Relaxed structures from a DFT study of these cases:
- C on O's site with added H near the interface of amorphous Al2O3 on amorphous InGaZnO4
- C on O's site near the interface of amorphous Al2O3 on amorphous InGaZnO4

They can include metastable forms and reference structures, such as a clean host or a free molecule. Learned potentials proposed many of the starting structures, and made any amorphous part.

A periodic cell (Al52CGa20HIn20O157Zn20, charge +1), relaxed in r2SCAN:
271
Lattice="11 0 0 0 11 0 0 0 25.6374" pbc="T T T"
O 7.572 9.479 0.225
Ga 8.295 3.751 0.318
O 0.27 9.912 0.256
In 2.576 3.943 0.497
Zn 6.94 0.248 0.672
Zn 3.549 0.522 0.672
O 5.704 7.192 0.666
Ga 5.696 5.304 1.073
O 8.976 5.321 1.103
In 3.579 7.51 1.08
O 1.389 7.713 1.143
In 9.404 9.079 1.055
O 5.851 3.225 1.173
In 10.952 6.138 1.169
O 3.841 5.381 1.329
O 3.09 2.186 1.637
O 9.081 2.653 1.61
Zn 10.982 2.889 1.636
O 3.335 9.807 1.61
O 0.414 0.968 1.75
Zn 1.458 9.631 1.849
O 0.933 4.462 2.177
O 5.817 0.265 2.353
O 9.626 7.54 2.545
O 8.789 10.592 2.471
Ga 5.782 2.101 2.556
O 6.4 5.556 2.866
Zn 8.452 5.804 2.952
Ga 10.363 0.301 3.081
O 4.309 7.697 3.094
Ga 2.84 2.008 3.43
Zn 8.833 2.873 3.503
O 0.382 9.718 3.501
In 4.277 9.877 3.492
O 1.021 6.703 3.703
O 7.145 2.078 3.809
O 4.589 2.682 3.874
Zn 4.98 4.691 3.955
Ga 1.328 4.863 3.966
Ga 10.71 7.973 3.985
In 7.378 10.904 4.122
O 2.912 0.358 4.194
Zn 2.846 7.114 4.212
O 9.353 4.534 4.266
In 6.046 7.312 4.289
O 1.636 2.999 4.357
O 10.093 1.451 4.493
O 6.016 9.382 4.498
O 3.2 5.195 4.556
O 7.943 6.899 5.009
Zn 1.583 10.17 5.021
O 2.93 8.806 5.114
Ga 5.733 2.417 5.467
O 6.174 4.226 5.512
O 8.745 10.034 5.503
Zn 0.1 2.947 5.628
O 10.665 8.115 5.794
O 6.639 0.912 5.94
O 0.837 4.889 5.892
In 8.26 4.986 5.957
O 5.122 6.8 6.151
In 2.79 4.025 6.347
In 9.774 0.518 6.479
O 4.149 2.305 6.542
In 8.671 8.217 6.615
Zn 0.273 6.505 6.737
O 0.835 10.721 6.73
In 3.871 8.24 6.879
Zn 2.73 0.924 6.995
O 9.72 2.603 7.029
O 1.484 2.506 7.136
O 4.193 10.364 7.224
Zn 5.644 5.341 7.386
O 9.383 6.283 7.401
O 1.755 7.618 7.632
In 6.363 10.8 7.621
O 7.416 4.4 7.787
O 7.056 8.817 7.859
Ga 0.841 9.246 7.887
O 3.994 4.474 8.004
O 8.43 0.392 8.145
In 8.078 2.532 8.493
Ga 4.381 2.691 8.508
O 6.05 1.842 8.617
O 10.151 9.033 8.634
In 0.217 3.042 8.733
O 3.301 1.163 9.028
Zn 8.485 5.518 9.046
O 4.183 8.278 8.981
Ga 3.822 10.204 9.072
O 1.968 9.789 9.305
O 6.062 6.03 9.355
O 10.907 1.164 9.602
O 9.423 3.801 9.643
Zn 2.384 7.409 9.558
In 6.267 8.088 9.647
O 5.558 10.343 9.887
O 1.619 3.942 9.964
In 9.35 10.904 9.983
Zn 1.635 0.545 10.058
Ga 10.081 7.924 10.165
O 8.419 7.086 10.257
O 4.531 3.352 10.412
O 0.591 6.924 10.407
Zn 6.058 1.34 10.512
Ga 4.943 5.17 10.523
O 8.017 1.481 10.575
O 3.501 6.338 10.782
Ga 2.801 3.065 11.15
O 9.868 9.405 11.317
In 0.951 5.245 11.61
O 2.18 1.414 11.662
In 9.222 2.785 11.672
O 3.191 9.172 11.835
Zn 4.803 10.232 11.86
O 5.782 8.419 12.012
Zn 7.86 6.334 12.054
Ga 4.133 7.494 12.061
O 5.178 1.052 12.172
O 5.877 5.596 12.173
O 0.02 3.478 12.318
O 8.459 4.578 12.419
O 2.614 4.275 12.496
O 10.054 1.016 12.769
H 5.511 3.653 12.943
Ga 0.891 1.326 12.979
O 8.288 7.94 13.174
Ga 9.801 9.096 13.153
Ga 2.14 9.153 13.342
C 5.771 4.63 13.379
O 0.493 8.262 13.455
O 0.306 5.612 13.642
O 3.319 7.068 13.587
Ga 6.137 1.258 13.665
O 7.653 2.236 13.732
Zn 3.8 4.988 13.73
Ga 6.666 8.555 13.775
O 1.509 10.808 13.89
Al 7.806 4.113 13.989
Al 0.034 3.942 14.126
O 6.42 10.367 14.179
O 0.934 2.438 14.401
Al 0.517 6.959 14.695
O 9.515 10.028 14.682
In 9.35 1.174 14.837
O 9.412 3.59 14.883
O 7.663 5.649 14.988
O 3.05 9.183 15.026
O 5.741 7.586 15.126
Al 5.845 5.584 15.314
O 5.351 1.419 15.369
Al 3.576 7.485 15.402
O 4.08 5.75 15.643
Al 1.967 10.48 15.634
O 1.889 6.752 15.732
O 10.172 7.322 15.741
O 3.076 3.444 15.781
Al 6.257 10.954 15.895
Al 1.415 2.524 16.119
O 0.654 4.265 16.06
Al 2.418 5.07 16.192
Al 8.602 6.577 16.18
Al 9.809 9.062 16.185
O 7.902 0.4 16.304
O 2.324 1.033 16.303
Al 4.619 2.77 16.34
O 5.888 4.05 16.393
O 8.118 8.351 16.365
O 0.505 9.725 16.37
O 10.574 1.871 16.598
Al 9.813 3.568 16.736
O 5.492 9.692 16.785
Al 6.449 8.135 16.913
O 8.991 5.158 17.207
O 8.083 2.876 17.333
O 6.765 6.353 17.317
O 3.904 7.698 17.327
Al 7.251 4.44 17.511
O 2.76 10.199 17.688
Al 7.925 1.231 17.861
O 4.353 2.029 17.908
O 2.478 5.225 17.937
Al 4.19 9.314 17.907
Al 2.685 1.098 18.141
O 1.584 2.609 18.074
Al 1.016 9.62 18.067
Al 2.711 6.893 18.395
O 10.358 3.534 18.546
O 10.154 9.129 18.471
O 6.468 0.517 18.599
Al 10.907 1.794 18.636
O 1.362 7.99 18.589
Al 1.135 4.309 18.728
O 6.654 8.459 18.706
O 0.881 0.215 18.843
O 9.327 0.856 18.837
O 0.117 5.775 18.938
Al 7.186 6.771 19.148
Al 9.439 5.069 19.199
O 7.422 4.778 19.282
O 8.93 6.87 19.311
Al 10.681 7.467 19.271
Al 5.149 1.543 19.459
Al 9.48 10.303 19.648
O 4.535 9.36 19.674
Al 6.371 9.945 19.797
O 3.395 0.922 19.853
O 3.448 6.751 19.987
O 0.466 1.925 20.45
O 1.87 4.247 20.401
O 5.94 6.397 20.374
O 6.019 2.812 20.456
O 7.991 10.128 20.487
Al 0.956 0.209 20.729
Al 6.163 4.632 20.785
Al 4.837 7.767 20.778
O 5.6 0.368 20.867
O 9.736 4.743 20.935
O 2.083 9.8 20.87
Al 3.769 10.519 20.947
O 0.093 7.523 21.004
Al 2.943 5.482 21.102
O 10.441 10.356 21.083
Al 1.282 2.995 21.516
O 6.189 8.788 21.48
O 4.377 4.571 21.649
Al 6.612 1.668 21.826
Al 0.03 5.813 21.795
Al 1.661 8.195 21.785
O 3.596 8.238 22.035
Al 7.593 9.615 22.137
O 1.792 6.292 22.17
O 8.279 2.343 22.263
O 7.192 4.852 22.306
Al 8.886 4.2 22.4
O 0.979 0.489 22.545
O 2.682 2.462 22.528
O 0.375 3.963 22.643
O 3.875 10.956 22.755
Al 4.145 3.367 22.925
Al 10.599 10.245 22.881
O 6.994 0.103 23.008
O 9.058 9.083 23
O 5.613 2.395 23.132
O 9.78 5.949 23.094
Al 2.46 0.85 23.316
O 0.767 8.876 23.289
O 5.026 6.443 23.62
Al 6.581 5.759 23.71
Al 4.141 7.911 23.654
Al 5.355 10.835 23.742
Al 9.274 7.467 23.772
Al 8.708 1.727 23.886
O 9.995 0.529 24.206
O 9.305 3.546 24.233
O 7.577 7.168 24.2
Al 0.092 3.937 24.346
O 5.353 9.131 24.262
O 4.065 3.48 24.693
O 2.825 8.051 24.783
O 2.142 0.514 24.973
Al 5.715 2.645 25.024
Al 1.042 8.398 25.022
O 6.697 4.613 25.104
O 5.196 0.81 25.235
O 7.498 1.948 25.188
O 1 5.149 25.218
O 10.267 7.662 25.237
Al 6.554 8.223 25.204
O 0.591 2.574 25.35
Al 0.439 0.741 25.511

A periodic cell (Al52CGa20HIn20O157Zn20, charge +1), relaxed in r2SCAN:
271
Lattice="11 0 0 0 11 0 0 0 25.6374" pbc="T T T"
O 7.566 9.475 0.22
O 0.266 9.907 0.239
Ga 8.281 3.757 0.32
In 2.562 3.944 0.501
O 5.681 7.179 0.634
Zn 6.94 0.246 0.69
Zn 3.538 0.536 0.68
Ga 5.68 5.299 1.076
O 8.951 5.336 1.091
In 3.562 7.511 1.083
O 1.377 7.714 1.13
In 9.402 9.083 1.054
O 5.846 3.226 1.175
In 10.938 6.137 1.169
O 3.826 5.382 1.317
O 3.074 2.197 1.646
O 9.073 2.668 1.61
Zn 10.979 2.887 1.642
O 3.332 9.809 1.597
O 0.393 0.963 1.739
Zn 1.454 9.638 1.842
O 0.921 4.469 2.182
O 5.816 0.284 2.356
O 9.638 7.54 2.536
O 8.782 10.599 2.461
Ga 5.791 2.117 2.576
O 6.385 5.562 2.861
Zn 8.436 5.815 2.953
Ga 10.356 0.299 3.09
O 4.291 7.702 3.091
Ga 2.838 2.025 3.445
Zn 8.848 2.883 3.513
O 0.394 9.729 3.5
In 4.263 9.883 3.492
O 1.049 6.719 3.708
O 7.155 2.092 3.826
O 4.59 2.687 3.894
Zn 4.985 4.697 3.972
Ga 1.337 4.878 3.974
Ga 10.729 7.981 3.972
In 7.365 10.921 4.131
O 2.899 0.363 4.174
O 9.348 4.559 4.259
Zn 2.866 7.127 4.279
In 6.021 7.325 4.299
O 1.631 3.015 4.369
O 10.103 1.474 4.485
O 6.012 9.392 4.476
O 3.207 5.198 4.569
O 7.921 6.904 4.999
Zn 1.588 10.188 5.047
O 2.951 8.837 5.14
Ga 5.723 2.434 5.502
O 6.172 4.244 5.532
O 8.762 10.068 5.472
Zn 0.126 2.967 5.664
O 10.65 8.134 5.773
O 0.853 4.922 5.908
O 6.598 0.908 5.953
In 8.271 5 5.962
O 5.066 6.838 6.148
In 2.799 4.065 6.387
In 9.761 0.558 6.473
O 4.153 2.35 6.595
In 8.657 8.245 6.577
Zn 0.285 6.551 6.737
O 0.818 10.761 6.743
In 3.881 8.31 6.942
O 9.731 2.642 7.034
Zn 2.751 0.951 7.084
O 1.503 2.536 7.178
O 4.146 10.414 7.31
Zn 5.649 5.398 7.385
O 9.398 6.32 7.389
O 1.738 7.704 7.626
In 6.354 10.848 7.682
O 7.429 4.444 7.8
O 7.051 8.839 7.809
Ga 0.818 9.321 7.924
O 3.993 4.529 8.047
O 8.44 0.432 8.141
In 8.09 2.568 8.517
Ga 4.408 2.737 8.563
O 6.076 1.907 8.667
O 10.124 9.075 8.662
In 0.244 3.057 8.786
Zn 8.547 5.527 9.022
O 3.326 1.196 9.116
O 4.2 8.345 9.062
Ga 3.874 10.248 9.211
O 5.946 6.119 9.29
O 1.963 9.791 9.373
O 10.942 1.159 9.606
Zn 2.262 7.59 9.567
In 6.321 8.159 9.646
O 9.445 3.822 9.656
O 5.682 10.422 9.829
O 1.681 3.914 10.017
In 9.369 10.915 9.977
Zn 1.658 0.562 10.118
O 8.333 7.062 10.245
Ga 9.989 7.918 10.164
O 4.539 3.442 10.406
Ga 4.718 5.303 10.365
O 0.492 6.935 10.38
Zn 6.115 1.304 10.569
O 8.075 1.491 10.587
O 3.229 6.442 10.781
Ga 2.884 3.047 11.203
O 9.764 9.383 11.331
In 1.147 5.327 11.577
O 2.219 1.427 11.716
In 9.216 2.808 11.708
Ga 4.246 7.601 11.922
O 5.943 8.502 11.918
O 3.429 9.397 11.874
Zn 7.566 6.24 11.957
O 5.445 5.939 12.058
O 5.307 1.254 12.292
O 10.941 3.686 12.28
O 8.035 4.449 12.377
Zn 5.084 10.361 12.373
O 2.785 4.268 12.557
O 10.155 1.038 12.779
Ga 0.968 1.292 13.041
Ga 9.829 8.972 13.135
O 8.373 7.724 13.2
Ga 2.304 9.184 13.331
Zn 4.056 5.341 13.419
O 0.6 8.317 13.4
O 3.346 7.315 13.514
O 0.578 5.647 13.646
Ga 6.761 8.419 13.708
Ga 6.024 1.988 13.784
O 7.863 2.171 13.809
O 1.58 10.806 13.944
O 6.349 10.16 14.04
Al 0.102 4.011 14.056
Al 7.867 4.047 14.073
H 4.663 3.728 14.332
O 1.008 2.527 14.358
C 5.743 3.864 14.504
Al 0.671 7.032 14.634
O 9.501 9.899 14.672
In 9.373 1.024 14.804
O 9.499 3.814 14.852
O 7.618 5.622 14.971
O 5.786 7.571 15.141
O 3.144 9.248 15.087
O 5.259 1.253 15.375
Al 3.623 7.54 15.381
Al 5.871 5.723 15.52
O 4.089 5.767 15.459
O 10.28 7.306 15.647
Al 2.015 10.484 15.677
Al 6.248 10.825 15.67
O 3.043 3.433 15.839
O 1.962 6.81 15.756
Al 8.763 6.502 15.996
Al 1.404 2.538 16.107
O 5.788 3.851 16.137
O 0.672 4.284 16.132
Al 2.447 5.084 16.134
O 7.854 0.304 16.236
Al 9.85 9.002 16.205
O 2.365 1.06 16.322
Al 4.444 2.529 16.337
O 8.183 8.169 16.406
O 0.524 9.726 16.373
O 10.559 1.873 16.488
Al 9.855 3.589 16.669
O 5.565 9.659 16.771
Al 6.486 8.09 16.91
O 8.027 2.841 17.216
O 8.959 5.165 17.162
O 6.514 6.175 17.277
O 3.943 7.685 17.307
Al 7.279 4.412 17.473
O 2.77 10.189 17.689
Al 7.87 1.176 17.774
O 2.52 5.228 17.896
Al 4.226 9.315 17.863
O 4.315 1.999 17.977
O 1.538 2.585 18.083
Al 1.027 9.597 18.074
Al 2.64 1.074 18.2
Al 2.733 6.894 18.367
O 10.146 9.096 18.437
O 10.3 3.507 18.498
O 6.462 0.491 18.621
O 1.36 7.961 18.571
O 9.303 0.824 18.75
Al 10.873 1.79 18.651
Al 1.143 4.315 18.65
O 6.665 8.367 18.689
O 0.874 0.207 18.827
O 0.094 5.749 18.87
O 7.416 4.729 19.241
Al 9.437 5.033 19.198
Al 7.168 6.694 19.162
O 8.91 6.819 19.313
Al 10.668 7.431 19.251
Al 5.138 1.488 19.496
O 4.546 9.332 19.64
Al 9.467 10.291 19.614
Al 6.368 9.906 19.783
O 3.355 0.879 19.902
O 3.447 6.737 19.974
O 0.431 1.908 20.449
O 1.841 4.246 20.358
O 5.923 6.336 20.373
O 6.01 2.772 20.466
O 7.988 10.101 20.465
Al 0.956 0.191 20.723
Al 6.123 4.581 20.805
Al 4.839 7.732 20.766
O 2.053 9.755 20.834
O 5.583 0.319 20.88
O 9.739 4.704 20.928
O 0.086 7.479 20.978
Al 3.753 10.446 20.967
Al 2.931 5.461 21.076
O 10.43 10.345 21.051
O 6.203 8.743 21.443
Al 1.268 2.995 21.489
O 4.351 4.529 21.629
Al 6.604 1.632 21.839
Al 0.03 5.785 21.802
Al 1.645 8.172 21.768
O 3.604 8.27 22.008
Al 7.584 9.595 22.122
O 1.802 6.286 22.155
O 8.267 2.324 22.262
O 7.175 4.831 22.299
Al 8.867 4.187 22.396
O 0.978 0.454 22.528
O 2.659 2.447 22.509
O 0.396 3.975 22.636
O 3.857 10.936 22.763
Al 4.123 3.341 22.926
Al 10.586 10.229 22.863
O 6.978 0.077 22.997
O 9.051 9.069 22.98
O 5.595 2.373 23.13
O 9.761 5.94 23.075
Al 2.447 0.841 23.311
O 0.751 8.851 23.267
O 5.009 6.433 23.549
Al 4.133 7.906 23.636
Al 6.562 5.752 23.7
Al 9.262 7.456 23.766
Al 5.341 10.827 23.75
Al 8.71 1.728 23.889
O 9.991 0.522 24.187
O 9.301 3.545 24.216
O 7.561 7.161 24.184
O 5.351 9.118 24.244
Al 0.088 3.934 24.34
O 4.048 3.465 24.689
O 2.816 8.041 24.765
O 2.134 0.523 24.97
Al 5.706 2.639 25.027
Al 1.032 8.389 25.011
O 6.676 4.604 25.089
O 5.19 0.804 25.239
O 7.494 1.945 25.184
O 0.985 5.149 25.215
O 10.255 7.659 25.226
Al 6.55 8.222 25.2
O 0.575 2.571 25.343
Al 0.43 0.738 25.509

A periodic cell (Al52CGa20HIn20O157Zn20, charge +2, net moment 1 μB), relaxed in r2SCAN:
271
Lattice="11 0 0 0 11 0 0 0 25.6374" pbc="T T T"
O 7.579 9.495 0.235
Ga 8.293 3.773 0.319
O 0.285 9.937 0.26
In 2.582 3.967 0.487
O 5.696 7.197 0.644
Zn 6.968 0.275 0.675
Zn 3.563 0.546 0.681
Ga 5.699 5.318 1.071
O 8.965 5.346 1.11
In 3.577 7.519 1.083
In 9.416 9.103 1.054
O 5.879 3.256 1.171
In 10.944 6.166 1.179
O 1.396 7.734 1.153
O 3.846 5.392 1.335
O 3.113 2.22 1.631
O 9.091 2.673 1.603
Zn 10.99 2.921 1.641
O 3.345 9.829 1.604
O 0.437 1.002 1.756
Zn 1.47 9.653 1.853
O 0.924 4.498 2.194
O 5.833 0.296 2.353
O 8.795 10.637 2.441
Ga 5.78 2.131 2.55
O 9.639 7.572 2.558
O 6.392 5.582 2.867
Zn 8.447 5.842 2.961
Ga 10.368 0.332 3.067
O 4.283 7.718 3.097
Ga 2.842 2.035 3.416
Zn 8.827 2.908 3.485
O 0.392 9.757 3.508
In 4.279 9.898 3.485
O 7.139 2.119 3.817
O 1.027 6.746 3.756
O 4.588 2.712 3.87
Zn 4.969 4.715 3.94
Ga 1.335 4.901 3.967
Ga 10.719 8.023 3.998
In 7.368 10.917 4.083
O 2.926 0.387 4.176
O 9.347 4.555 4.275
Zn 2.852 7.158 4.27
In 6.017 7.334 4.286
O 1.659 3.027 4.367
O 10.096 1.488 4.475
O 6.016 9.396 4.479
O 3.199 5.227 4.556
O 7.923 6.91 4.981
Zn 1.606 10.227 5.017
O 2.951 8.862 5.154
Ga 5.754 2.425 5.432
O 8.761 10.036 5.424
O 6.156 4.248 5.523
Zn 0.089 2.967 5.6
O 10.668 8.159 5.82
O 6.588 0.875 5.895
O 0.83 4.881 5.897
In 8.223 5.005 5.942
O 5.084 6.869 6.156
In 2.788 4.016 6.31
In 9.758 0.522 6.422
O 4.165 2.297 6.542
In 8.637 8.239 6.564
Zn 0.256 6.502 6.701
O 0.804 10.743 6.722
In 3.847 8.294 6.947
Zn 2.735 0.925 7.049
O 9.746 2.593 7.028
O 1.51 2.475 7.129
Zn 5.626 5.421 7.377
O 9.371 6.309 7.362
O 4.079 10.432 7.361
O 1.74 7.629 7.6
In 6.324 10.807 7.609
O 7.403 4.433 7.803
O 7.011 8.811 7.784
Ga 0.778 9.227 7.797
O 3.976 4.515 7.948
O 8.42 0.389 8.08
Ga 4.505 2.748 8.404
In 8.097 2.548 8.456
O 6.106 1.821 8.551
O 10.108 9.041 8.612
In 0.256 2.988 8.714
Zn 8.534 5.529 8.993
O 4.134 8.307 9.087
Ga 3.827 10.23 9.242
O 3.316 1.274 9.262
O 5.899 6.103 9.314
O 1.921 9.736 9.292
Zn 2.259 7.525 9.548
O 9.487 3.838 9.583
In 6.272 8.143 9.623
O 10.851 1.173 9.682
O 5.656 10.365 9.798
In 9.282 10.877 9.907
O 1.738 3.789 9.962
Ga 10.005 7.887 10.106
Zn 1.45 0.316 10.186
O 4.666 3.361 10.238
O 8.325 7.077 10.205
O 0.495 6.876 10.334
Ga 4.742 5.2 10.408
Zn 6.116 1.279 10.477
O 8.067 1.532 10.534
Ga 2.97 2.611 10.771
O 3.183 6.295 10.822
O 9.799 9.378 11.274
In 1.237 5.224 11.458
In 9.265 2.903 11.563
O 2.059 1.272 11.693
Zn 7.523 6.305 11.911
Ga 4.184 7.53 11.931
O 5.867 8.435 11.929
O 3.328 9.299 11.863
O 5.224 1.135 12.126
O 5.476 5.845 12.067
O 10.992 3.724 12.25
O 3.213 3.819 12.297
O 8.157 4.554 12.334
Zn 5.038 10.281 12.318
O 9.991 1.253 12.878
Ga 0.859 1.298 13.075
Ga 9.775 8.917 13.062
O 8.271 7.746 13.185
O 0.562 8.236 13.348
Ga 2.193 9.229 13.309
C 3.878 3.321 13.384
Ga 5.57 2.225 13.566
Zn 4.288 5.325 13.561
O 0.967 5.536 13.589
O 3.448 7.168 13.554
Ga 6.664 8.433 13.766
O 7.374 2.492 13.931
H 3.208 2.788 14.046
Al 0.192 4.013 14.045
Al 7.995 4.139 14.014
O 6.208 10.181 14.033
O 1.407 10.779 13.97
O 1.157 2.576 14.313
O 9.489 9.949 14.53
Al 0.713 6.934 14.57
In 9.171 1.115 14.809
O 9.551 3.844 14.774
O 7.378 5.526 14.964
O 3.057 9.22 15.018
O 5.203 1.516 15.333
O 5.764 7.628 15.255
O 10.187 7.173 15.424
Al 3.646 7.54 15.386
O 4.147 5.716 15.511
Al 6.094 10.997 15.6
Al 1.93 10.431 15.713
O 1.974 6.803 15.753
Al 9.864 8.935 15.938
O 3.049 3.443 16.009
Al 5.839 5.766 15.953
Al 8.626 6.475 15.991
Al 1.398 2.527 16.118
O 0.663 4.298 16.08
O 7.75 0.328 16.176
Al 2.418 5.085 16.182
O 2.242 1.009 16.334
O 8.242 8.239 16.327
O 10.538 1.9 16.367
O 0.445 9.62 16.397
Al 4.575 2.76 16.498
Al 9.866 3.589 16.662
O 5.8 4.085 16.722
O 5.51 9.794 16.765
Al 6.572 8.309 16.931
O 8.907 5.124 17.104
O 8.119 2.757 17.195
O 3.95 7.698 17.311
O 6.695 6.453 17.369
Al 7.331 4.244 17.618
O 2.707 10.139 17.659
Al 7.89 1.12 17.775
O 2.501 5.255 17.932
Al 4.203 9.344 17.873
O 4.287 1.922 17.989
O 1.506 2.593 18.093
Al 0.951 9.571 18.131
Al 2.607 1.048 18.189
Al 2.753 6.913 18.404
O 10.289 3.512 18.504
O 1.372 7.942 18.604
O 6.483 0.532 18.661
O 9.335 0.797 18.736
Al 10.878 1.806 18.726
Al 1.152 4.322 18.709
O 6.791 8.557 18.701
O 10.206 9.093 18.661
O 0.884 0.224 18.846
O 0.09 5.741 18.907
Al 7.219 6.827 19.141
O 7.495 4.703 19.31
Al 9.447 5.036 19.278
Al 10.691 7.433 19.326
O 8.941 6.82 19.351
Al 5.11 1.495 19.525
O 4.566 9.342 19.642
Al 9.478 10.314 19.703
Al 6.391 9.982 19.828
O 3.321 0.85 19.924
O 3.483 6.756 20
O 5.969 6.386 20.318
O 1.877 4.262 20.392
O 0.446 1.936 20.485
O 6 2.796 20.468
O 7.992 10.224 20.552
Al 0.99 0.212 20.75
Al 6.166 4.62 20.787
Al 4.874 7.758 20.78
O 5.57 0.344 20.909
O 2.039 9.744 20.852
O 9.789 4.696 20.987
O 0.105 7.458 21.049
Al 3.743 10.418 20.999
Al 2.966 5.485 21.104
O 10.444 10.417 21.124
Al 1.309 3.008 21.524
O 6.241 8.767 21.456
O 4.4 4.574 21.636
Al 6.616 1.656 21.84
Al 1.655 8.184 21.803
Al 0.08 5.778 21.871
O 3.641 8.333 22.013
O 1.86 6.312 22.2
Al 7.604 9.627 22.171
O 8.275 2.352 22.27
O 7.193 4.873 22.298
Al 8.866 4.202 22.424
O 2.714 2.47 22.516
O 1.023 0.492 22.555
O 0.478 4.01 22.678
O 3.874 10.946 22.789
Al 4.165 3.38 22.925
Al 10.618 10.268 22.905
O 6.997 0.112 23.034
O 9.075 9.093 23.017
O 5.624 2.402 23.139
O 9.793 5.941 23.131
Al 2.488 0.877 23.334
O 0.774 8.882 23.299
O 5.03 6.477 23.544
Al 4.152 7.947 23.644
Al 6.579 5.787 23.7
Al 9.286 7.474 23.783
Al 5.358 10.855 23.766
Al 8.719 1.738 23.89
O 10.016 0.554 24.211
O 9.323 3.555 24.222
O 7.582 7.186 24.198
O 5.371 9.147 24.264
Al 0.102 3.97 24.361
O 4.079 3.507 24.689
O 2.836 8.063 24.778
O 2.156 0.553 24.988
Al 5.727 2.668 25.024
Al 1.054 8.414 25.032
O 6.698 4.632 25.085
O 7.513 1.971 25.191
O 1.002 5.184 25.237
O 10.275 7.682 25.249
Al 6.566 8.242 25.211
O 5.209 0.837 25.251
O 0.605 2.607 25.361
Al 0.457 0.771 25.521
